DFT results

Rh2CeP2 (P4/nmm, tetragonal), (100) face, slab thickness = 4.1 Å by PBEsol → near-Fermi-level density of states (DOS, window half-width ≈ 0.2 eV) 1.236 states/eV per atom
wurtzite LiCl, (11-20) face, slab thickness = 13.7 Å by PBE+D3(BJ) → electron affinity 1.9 eV
Ga3AlP2As2 (Pm, monoclinic) by PBEsol → density 4.341 g/cm3, mean nearest-neighbour distance 2.380 angstrom, cell parameter a 5.549 angstrom, b 3.929 angstrom, c 7.858 angstrom, lattice parameter β (conventional cell) 90.03 degrees
ordered Sn0.5Si0.5O2 (P-42_1m, tetragonal), (100) face, slab thickness = 6.7 Å by PBEsol → electron affinity 5.8 eV